Calculated properties

PBEsol run on tetragonal LaMnSi in P4/nmm, alternating spin-up and spin-down (110) planes finished: magnetic moment = 0.00 Bohr magnetons per atom [expt.: LaMnSi (PbFCl type, P4/nmm): saturation moment per atom 0.08 μB]
PBE run on cubic Ag2CoBi in Fm-3m, in the unit cell of Ag2CoSn finished: magnetic moment = 0.34 Bohr magnetons per atom
r2SCAN run on α-MnS (remark: not the ground state) finished: magnetic moment = 2.49 Bohr magnetons per atom
LDA run on VPtS4 in P-3m1 finished: magnetic moment = 0.17 Bohr magnetons per atom